Simulation summary

## amorphous oxide of In and Zn in the atomic ratio 1:1, O atom (neighbours In at 2.04 Å (which has 5 O), In at 2.12 Å (5 O), In at 2.27 Å (6 O); 3.03 Å from the defect) at an O vacancy (charge +2; the missing O was bonded to 4 In; nearest metals In at 2.6 Å, In at 2.7 Å, In at 2.7 Å, In at 2.8 Å and Zn at 3.4 Å)
r²SCAN with a full core hole results
remark: such values missed their lab check; a learned potential made the glass; includes a lasting rearrangement of the glass
shift of the onset of the O K-edge absorption (relative to the same atom without the defect): 0.08 eV
shift of the centroid of the O K-edge absorption (relative to the same atom without the defect): -0.05 eV

## film of HfO₂ on SiO₂-covered Si(110), O atom (bonded to 3 Hf at 1.97 to 2.66 Å; 2.8 Å from the defect's centre; 2.5 Å into the amorphous HfO2 from the SiO2/HfO2 interface nearest the channel's upper face) at an O vacancy (charge 0; 2.9 Å into the amorphous HfO2 from the SiO2/HfO2 interface nearest the channel's upper face) in a stack
r²SCAN ΔSCF on HSE06 geometries results
remark: atoms' shifts narrowly missed their lab check; one small model of the interface; includes this model's interface dipole; not converged with the cell's size
core-level O 1s binding-energy shift (relative to the mean line inside the amorphous SiO2 on the channel's upper face without the defect): -2.23 eV

## cation-deficient wurtzite Al₀.₇₅Sc₀.₂₅N with 2.08% of cation sites vacant to compensate Si on 6.25% of cation sites, Al₃₂Sc₁₂Si₃N₄₈ SQS (one configuration), (0001) film strained biaxially by +1%, homogeneous +P to -P or reverse switching through the layered hexagonal structure
r2SCAN meta-GGA results
remark: not checked against measurements
switching barrier: 235.5 meV per formula unit
energy of the reversed state relative to the start, with the dopants left in place: 0.0 meV per formula unit
spontaneous polarization (half the charge switched along c): 111.4 μC/cm²

## monoclinic Ga₂O₃, niobium dopant on a gallium site (NbGa), octahedral Ga site, charge state +1, 1 unpaired electron, no phonon–free-carrier scattering, 1×10²⁰ cm⁻³, direction-averaged
PBEsol (partly with r²SCAN force constants) + T-matrix and Boltzmann transport results
remark: the same calculation in r2SCAN missed its lab check on dopants that give free carriers; the defect's scattering is probably a little low; leaves out scattering by the defect's spin or reorientation
lattice thermal conductivity at 300 K (free paths limited by boundaries to 20 nm): 5.42 W/(m K)
lattice thermal conductivity at 300 K (free paths limited by boundaries to 100 nm): 8.62 W/(m K)
lattice thermal conductivity at 300 K (free paths limited by boundaries to 1000 nm): 12.9 W/(m K)